{"formula": "Y2FeCoGe4", "sg": "C2, No. 5", "case": "+1.5% (001) biaxial strain", "xc": "HISS", "computed VBM–CBM gap [eV]": 0.00}